Computed values

PBEsol predicts that Ti2MoAl2 (space group C2/m) has an intrinsic resistivity at 300 K of 49.1 uOhm cm.